Computed values

Crystal	Symmetry	System	Method	Remark	ΔE_f [eV per atom]	expt.
Cs2MoI6	P-3m1, no. 164	-	PET-OMat-S (machine-learned potential)	-	-0.93	-
Cu2InAlS2Te2	P1, no. 1	-	DFT-r2SCAN	-	-0.57	-
NbAsP	P2/m, no. 10	1 + 1 superlattice	TM	-	-0.69	-
Cu4TiGeS6	Cm, no. 8	-	PET-MAD-S 1.6 (machine-learned potential)	-	-0.67	-
Hf2ZrSnS7Te	Pm, no. 6	2 + 2 superlattice	rev-vdW-DF2	-	-1.29	-
Y2AgMg	Fm-3m, no. 225	-	PET-OMat-S (machine-learned potential)	-	-0.18	-
MgTaAu2	P4/mmm, no. 123	-	DFT-r2SCAN	-	-0.28	-
CaPd2GeSi	I4mm, no. 107	-	AM05	doubtful: it includes the strain energy of another functional's geometry	-0.78	-
Cu3Ti	Pmmn, no. 59	-	DFT-PBEsol	-	-0.11	-
Pd2AlCu	P4/mmm, no. 123	1 + 1 superlattice	DFT-PBEsol	-	-0.64	-
Sc2Ti2GaGe	P4/nmm, no. 129	2 + 2 superlattice	DFT-PBEsol	-	-0.61	-
FeNiGe2	P6/mmm, no. 191	1 + 1 superlattice	optB86b-vdW	doubtful: it includes the strain energy of another functional's geometry	-0.18	-
VGe2	I4/mmm	-	PET-MAD-S 1.6 (machine-learned potential)	-	-0.04	-
YLuBiO2	Cmme, no. 67	2 + 2 superlattice	DFT-HSE06	doubtful: it includes the strain energy of another functional's geometry	-2.84	-
ZrSeTe	P-3m1, no. 164	-	BEEF-vdW	-	-1.10	-
NaCaCl3	R3c	-	r²SCAN+D3(BJ)	doubtful: it includes the strain energy of another functional's geometry	-2.53	-
GeS2	P2_1/c, no. 14	-	r²SCAN+D3(BJ)	-	-0.46	GeS2 (phase not stated): formation enthalpy = -125.4 kJ/mol (298 K)
ordered Ga0.5In0.5O	R-3m, no. 166	-	DFT-r2SCAN	-	-1.35	-
BaCa2SnO	P4/mmm, no. 123	-	WC	doubtful: it includes the strain energy of another functional's geometry	-1.52	-
TiPt2Se3S3	R3, no. 146	1 + 1 superlattice	MS-B86bl	doubtful: it includes the strain energy of another functional's geometry	-0.54	-
Sr4AgAuO4F2	C2/m	-	SevenNet-l3i5 (machine-learned potential)	-	-2.38	-
Li2AgAuP4	P1	2 + 2 superlattice	DFT-r2SCAN	doubtful: it includes the strain energy of another functional's geometry	-0.33	-
Ru2BC	P-6m2, no. 187	4 + 4 superlattice	DFT-r2SCAN	-	0.08	-
IrSn2	Fm-3m, no. 225	-	rSCAN	-	-0.32	-